Simulation summary

According to PBEsol at r2SCAN's lattice, nitrogen on the selenium site (N_Se) in sphalerite ZnSe (-1 charge state, Td symmetry) has an average distance between the defect N and its 4 neighbouring Zn atoms in a supercell of 64 lattice sites sampled at a single k-point of 1.967 Å.

At the HSE06 at r2SCAN's lattice level, the nitrogen–lithium complex (N_O–Liᵢ) in wurtzite ZnO (Cs geometry, charge q = 0) shows an average distance between the defect N atom and 4 neighboring Zn atoms of 1.945 Å and an average distance between the defect Li atom and 2 neighboring O atoms of 1.903 Å.